Calculated properties

* AlBN2 (Pna21): DFT (r2SCAN) theoretical band-gap energy 5.62 eV
* B33 HfPt (Cmcm): DFT (PBE) theoretical band-gap energy 0.00 eV
* CsYO2 (P63/mmc): hybrid DFT (HSE06) theoretical band-gap energy 4.24 eV
* VWC2 (P63/mmc): DFT (PBE) theoretical band-gap energy 0.00 eV
* Ba4InNbO8 (I41/amd): hybrid DFT (HSE06) theoretical band-gap energy 4.76 eV
* Sc2Ti2B5C (P3m1): DFT (r2SCAN) theoretical band-gap energy 0.00 eV
* Li2TcCl6 (P-31m): hybrid DFT (HSE06) theoretical band-gap energy 2.77 eV
* magnesium metaphosphate (MgP2O6) (C2/c): DD-r²SCANH theoretical band-gap energy 10.42 eV